Computed values

* ilmenite-type lithium niobate [R-3], substitutional lead on the niobium site, substituted fraction x = 1/8: hybrid DFT (HSE06) calculated maximum gap around the Fermi energy 3.394 eV, calculated energy gap between occupied and unoccupied states 0.342 eV, net magnetic moment of the simulation cell (spin only) 1 Bohr magnetons, largest on-site spin moment 0.191 Bohr magnetons; vs experiment: undoped LiNbO3 (R3c): band gap = 3.9 eV
* (11-20)-oriented YPdAs surface [P63mc], 6.4 Å thick film: hybrid DFT (HSE06) calculated band gap Eg 0.52 eV
* (110)-oriented Cu2HfSe2Te surface [C2/m], 11.5 Å thick film: vdW-DF2 electron affinity 4.68 eV
* (11-20)-oriented ordered In0.5Ga0.5P0.5Sb0.5 surface [P3m1], 4.2 Å thick film: DFT (LDA) ionization potential (IP) 5.40 eV
* Au9Ag2Sn [P4/mmm], neutral carbon at an interstitial site, 24-atom host supercell: r2SCAN+SOC density of states within about 0.4 eV of the Fermi energy 0.310 states/eV per atom
* WMoCrC3 [P-6]: DFT (r2SCAN) lattice parameter along the a axis 4.930 Å, cell parameter along the c axis 2.767 Å
* CsLiHgTe2 [I-4m2]: DFT (r2SCAN) lattice parameter along the a axis 4.664 Å, cell parameter along the c axis 15.79 Å
* W2Mo5 [I4/mmm], neutral antisite tungsten on the molybdenum sublattice (next to 8 Mo), 35-atom host supercell: DFT (r2SCAN) mean outward relaxation of the nearest neighbours around the defect 0.002 Å, largest host-atom relaxation distance 0.003 Å
* LuBiO4 [P2/c]: DFT (PBEsol) atomic volume 12.5 Å3/atom
* MgLaSn [Fmmm]: DFT (LDA) calculated band gap Eg 0.00 eV
* ScPd5Ag2 [I4/mmm]: MACE-MPA-0 (machine-learned potential) lowest q = 0 optical phonon frequency ν_opt (minus sign if imaginary) 82.65 1/cm
* TiMnS4 [P2/m], two-dimensional structure, thickness 1 layer: DFT (LDA) (remark: doubtful: it includes the strain energy of another functional's geometry) formation energy -0.93 eV per atom
* ordered In0.125Ga0.875Te0.125Se0.875 [P1]: HSE06+D3(BJ) calculated maximum gap around the Fermi energy 1.439 eV, calculated energy gap between occupied and unoccupied states 1.439 eV
* (010)-oriented titanium orthosilicate surface [P21/c], 8.8 Å thick film: hybrid DFT (HSE06) ionization potential (IP) 8.88 eV
* FeCo2Ga [Fm-3m], Ir substituting for Ga, 1 in 8: PET-OMat-S (machine-learned potential) energy of substitution 1.36 eV
* Ta3WCu4Al4 [Cm], substitutional niobium on the tantalum site (next to 7 Al, 5 Cu, 1 Ta and 3 W), substituted fraction x = 1/9: hybrid DFT (HSE06) energy of substitution -0.07 eV